## underdense amorphous InGaZnO4 of density 5.53 g/cm³, Ga atom (bonded to 4 O; 4.00 Å from the defect) at an O vacancy holding one H (charge +1; as H on metal; the missing O was bonded to 1 Ga and 2 Zn; nearest metals Ga at 1.7 Å, Zn at 2.0 Å, Ga at 3.0 Å, Zn at 3.1 Å and Ga at 3.7 Å)
HSE06 on r2SCAN geometries results
remark: such values missed their lab check; a learned potential made the glass
nuclear quadrupole coupling constant C_Q of ⁷¹Ga: 32.7 MHz